Calculated properties

orthorhombic Mo1 O6 Ra2 Y1 in Immm, orthorhombic
functional: HSE06
calculated smallest valence-to-conduction band separation at the same k-point: 1.03 eV

monoclinic Ag1 Ca1 O4 V1 in P2_1/m, monoclinic
functional: HSE06
calculated smallest valence-to-conduction band separation at the same k-point: 4.42 eV
calculated electronic band gap E_g with SOC included: 4.30 eV

monoclinic Ag1 Au1 Bi2 Rb4 in C2/m, monoclinic
functional: HSE06
calculated smallest valence-to-conduction band separation at the same k-point: 1.49 eV
calculated electronic band gap E_g with SOC included: 1.10 eV
calculated direct band gap with SOC: 1.43 eV

Cs8Ni3O8 in C2/m
functional: HSE06
calculated smallest valence-to-conduction band separation at the same k-point: 2.67 eV

orthorhombic Pt1 S3 Sr1 in Pnma, orthorhombic
functional: HSE06
calculated smallest valence-to-conduction band separation at the same k-point: 1.81 eV
calculated electronic band gap E_g with SOC included: 1.38 eV
calculated direct band gap with SOC: 1.85 eV

triclinic C14H16CuN8O10 in P-1, triclinic
functional: r2SCAN+rVV10
calculated smallest valence-to-conduction band separation at the same k-point: 1.60 eV

PbPtO2 in Imma
functional: HSE06
calculated smallest valence-to-conduction band separation at the same k-point: 0.88 eV
calculated electronic band gap E_g with SOC included: 0.75 eV
calculated direct band gap with SOC: 0.75 eV

trigonal Ac3 N8 P2 Pa1 in P-3m1, trigonal
functional: r²SCAN
calculated smallest valence-to-conduction band separation at the same k-point: 1.99 eV
calculated electronic band gap E_g with SOC included: 1.75 eV